DFT results

With DFT-HSE06, we obtain for SnCuMgLi (space group F-43m) a net moment of 0.00 μB per atom. With r2SCAN+rVV10, we obtain for bismuth(III) telluride (space group P-3m1) a net moment of 0.00 μB per atom. Calculations on chromium dioxide (space group Cmcm) with r2SCAN+U yield an energy of formation of -1.96 eV per atom. Measurements on CrO2 (P42/mnm) find a formation enthalpy of -582 kJ/mol (298 K). Calculations on ScHO (space group P63mc) with r2SCAN+rVV10 yield an energy of formation of -2.32 eV per atom.